First-principles data

According to r2SCAN, Sc6YS8 in Fm-3m has an absorption cross section per unit volume of a small sphere in water from 400 to 700 nm of 22 μm²/μm³ and an absorption cross section per unit volume of a small sphere in water from 700 to 1350 nm of 23 μm²/μm³.

According to r2SCAN, ZnMoZr6 in I4/mmm has an absorption cross section per unit volume of a small sphere in water from 400 to 700 nm of 13 μm²/μm³ and an absorption cross section per unit volume of a small sphere in water from 700 to 1350 nm of 3.8 μm²/μm³.

According to r2SCAN, La6Ge3N2 in I4/mmm has an absorption cross section per unit volume of a small sphere in water from 400 to 700 nm of 13 μm²/μm³ and an absorption cross section per unit volume of a small sphere in water from 700 to 1350 nm of 5.7 μm²/μm³.

According to r2SCAN, Zn2Rh3Mg in P4/mmm has an absorption cross section per unit volume of a small sphere in water from 400 to 700 nm of 22 μm²/μm³ and an absorption cross section per unit volume of a small sphere in water from 700 to 1350 nm of 6.3 μm²/μm³.

According to r2SCAN, AlCo2Sc in P4/mmm has an absorption cross section per unit volume of a small sphere in water from 400 to 700 nm of 13 μm²/μm³ and an absorption cross section per unit volume of a small sphere in water from 700 to 1350 nm of 5.0 μm²/μm³.

According to r2SCAN, GaPtIrTi in I-4m2 has an absorption cross section per unit volume of a small sphere in water from 400 to 700 nm of 7.7 μm²/μm³ and an absorption cross section per unit volume of a small sphere in water from 700 to 1350 nm of 3.4 μm²/μm³.

According to r2SCAN, AlZn2Pt4Y in R-3m has an absorption cross section per unit volume of a small sphere in water from 400 to 700 nm of 22 μm²/μm³ and an absorption cross section per unit volume of a small sphere in water from 700 to 1350 nm of 4.0 μm²/μm³.

According to r2SCAN, Rh2Ge3 in C2/m has an absorption cross section per unit volume of a small sphere in water from 400 to 700 nm of 11 μm²/μm³ and an absorption cross section per unit volume of a small sphere in water from 700 to 1350 nm of 5.4 μm²/μm³.

At the r2SCAN level, V3ZrB4 in Pmm2 shows an absorption cross section per unit volume of a small sphere in water from 400 to 700 nm of 12 μm²/μm³ and an absorption cross section per unit volume of a small sphere in water from 700 to 1350 nm of 4.8 μm²/μm³.

At the r2SCAN level, Al7CuBa2 in P-4m2 shows an absorption cross section per unit volume of a small sphere in water from 400 to 700 nm of 12 μm²/μm³ and an absorption cross section per unit volume of a small sphere in water from 700 to 1350 nm of 5.5 μm²/μm³.

According to r2SCAN, Cu2LaP2 in P-3m1 has an absorption cross section per unit volume of a small sphere in water from 400 to 700 nm of 15 μm²/μm³ and an absorption cross section per unit volume of a small sphere in water from 700 to 1350 nm of 12 μm²/μm³.

At the r2SCAN level, AlSr2Ge2 in C2/m shows an absorption cross section per unit volume of a small sphere in water from 400 to 700 nm of 13 μm²/μm³ and an absorption cross section per unit volume of a small sphere in water from 700 to 1350 nm of 9.0 μm²/μm³.

According to r2SCAN, Zn2Au in Cmcm has an absorption cross section per unit volume of a small sphere in water from 400 to 700 nm of 12 μm²/μm³ and an absorption cross section per unit volume of a small sphere in water from 700 to 1350 nm of 2.8 μm²/μm³.

According to r2SCAN, Ga3Pd2NiMg3 in P-62m has an absorption cross section per unit volume of a small sphere in water from 400 to 700 nm of 19 μm²/μm³ and an absorption cross section per unit volume of a small sphere in water from 700 to 1350 nm of 3.2 μm²/μm³.

According to r2SCAN, AgMo2Hf3 in P4/mmm has an absorption cross section per unit volume of a small sphere in water from 400 to 700 nm of 14 μm²/μm³ and an absorption cross section per unit volume of a small sphere in water from 700 to 1350 nm of 5.3 μm²/μm³.

According to r2SCAN, GaRhCoZr in F-43m has an absorption cross section per unit volume of a small sphere in water from 400 to 700 nm of 9.5 μm²/μm³ and an absorption cross section per unit volume of a small sphere in water from 700 to 1350 nm of 5.3 μm²/μm³.

According to r2SCAN, AlNi9Cr2 in P4/mmm has an absorption cross section per unit volume of a small sphere in water from 400 to 700 nm of 11 μm²/μm³ and an absorption cross section per unit volume of a small sphere in water from 700 to 1350 nm of 2.9 μm²/μm³.

At the r2SCAN level, CuIrSr2C in P4/mmm shows an absorption cross section per unit volume of a small sphere in water from 400 to 700 nm of 25 μm²/μm³ and an absorption cross section per unit volume of a small sphere in water from 700 to 1350 nm of 6.6 μm²/μm³.

At the r2SCAN level, Ga5PdBa2 in Cmcm shows an absorption cross section per unit volume of a small sphere in water from 400 to 700 nm of 15 μm²/μm³ and an absorption cross section per unit volume of a small sphere in water from 700 to 1350 nm of 5.2 μm²/μm³.

According to r2SCAN, Ni6ScGe6 in Immm has an absorption cross section per unit volume of a small sphere in water from 400 to 700 nm of 14 μm²/μm³ and an absorption cross section per unit volume of a small sphere in water from 700 to 1350 nm of 5.5 μm²/μm³.

According to r2SCAN, Pd3Ge in Immm has an absorption cross section per unit volume of a small sphere in water from 400 to 700 nm of 24 μm²/μm³ and an absorption cross section per unit volume of a small sphere in water from 700 to 1350 nm of 5.0 μm²/μm³.

At the r2SCAN level, Ga3Cu2Mg2 in C2/m shows an absorption cross section per unit volume of a small sphere in water from 400 to 700 nm of 11 μm²/μm³ and an absorption cross section per unit volume of a small sphere in water from 700 to 1350 nm of 3.5 μm²/μm³.

At the r2SCAN level, Ni6Mg2C in Fm-3m shows an absorption cross section per unit volume of a small sphere in water from 400 to 700 nm of 22 μm²/μm³ and an absorption cross section per unit volume of a small sphere in water from 700 to 1350 nm of 4.3 μm²/μm³.

At the r2SCAN level, Rh5ZrSc2Ge2 in P4/mbm shows an absorption cross section per unit volume of a small sphere in water from 400 to 700 nm of 14 μm²/μm³ and an absorption cross section per unit volume of a small sphere in water from 700 to 1350 nm of 4.9 μm²/μm³.

At the r2SCAN level, Ti4Zr3 in P63/m shows an absorption cross section per unit volume of a small sphere in water from 400 to 700 nm of 13 μm²/μm³ and an absorption cross section per unit volume of a small sphere in water from 700 to 1350 nm of 3.8 μm²/μm³.

According to r2SCAN, GaHf4Si3 in Pmm2 has an absorption cross section per unit volume of a small sphere in water from 400 to 700 nm of 13 μm²/μm³ and an absorption cross section per unit volume of a small sphere in water from 700 to 1350 nm of 5.6 μm²/μm³.

At the r2SCAN level, Au3Yb in Pmmn shows an absorption cross section per unit volume of a small sphere in water from 400 to 700 nm of 29 μm²/μm³ and an absorption cross section per unit volume of a small sphere in water from 700 to 1350 nm of 4.0 μm²/μm³.

At the r2SCAN level, RhMg2Ca in Pnma shows an absorption cross section per unit volume of a small sphere in water from 400 to 700 nm of 25 μm²/μm³ and an absorption cross section per unit volume of a small sphere in water from 700 to 1350 nm of 5.8 μm²/μm³.

At the r2SCAN level, Ir5RhB4 in C2/m shows an absorption cross section per unit volume of a small sphere in water from 400 to 700 nm of 17 μm²/μm³ and an absorption cross section per unit volume of a small sphere in water from 700 to 1350 nm of 5.4 μm²/μm³.

According to r2SCAN, In2NiZr in Cmcm has an absorption cross section per unit volume of a small sphere in water from 400 to 700 nm of 14 μm²/μm³ and an absorption cross section per unit volume of a small sphere in water from 700 to 1350 nm of 4.9 μm²/μm³.

At the r2SCAN level, Fe3Si in I4/mmm shows an absorption cross section per unit volume of a small sphere in water from 400 to 700 nm of 16 μm²/μm³ and an absorption cross section per unit volume of a small sphere in water from 700 to 1350 nm of 3.7 μm²/μm³.

At the r2SCAN level, Fe2Mg in P63/mmc shows an absorption cross section per unit volume of a small sphere in water from 400 to 700 nm of 19 μm²/μm³ and an absorption cross section per unit volume of a small sphere in water from 700 to 1350 nm of 5.6 μm²/μm³.